When the (110) surface of Co2ZnSi [P4/mmm] (7.6 Å film) is calculated with r2SCAN, the work function is 4.83 eV.

We ran r2SCAN on a Cl dopant on an O site (site 1 of 2) in Rh2O3(II)-type ferric oxide (1-in-24 replacement) (remark: doubtful: the run may have ended in a false, metastable or unconverged electronic or spin state) and found that its net spin moment of the cell is 63 μB.

We ran AM05 on a neutral Sr vacancy in CaSrPI [R3m] (28-atom cell, chemical potentials of the pure elements) (remark: doubtful: it includes the strain energy of another functional's geometry) and found that its formation energy is 5.06 eV.

We ran MACE-MPA-0 (machine-learned potential) on a Hf dopant on a La site in LuLaCs2S4 [P-3m1] (1-in-4 replacement) and found that its substitution energy is 1.80 eV.